Simulation summary

wurtzite CdSe (P63mc), +1% uniaxial strain along [0001] by bond-order (force field) => lowest optical phonon at the zone centre (negative if imaginary) 56.08 cm⁻¹